First-principles data

crystal	space group	case	method	remark	result
In4GaP4Sb	Imm2	at 6 GPa	HSE06 hybrid DFT	-	calculated band gap 1.17 eV
RbCl2	I4/mmm, no. 139	-	DFT (PBEsol)	without LO-TO splitting	top optical phonon 356 cm-1
YGaSi2	P4/mmm, no. 123	-	DFT-LDA	-	density of states within about 0.2 eV of the Fermi level 0.381 states/eV per atom
HgAlSbTe	R3m, no. 160	-	PBEsol+D3	doubtful: it includes the strain energy of another functional's geometry	energy of formation -0.12 eV/atom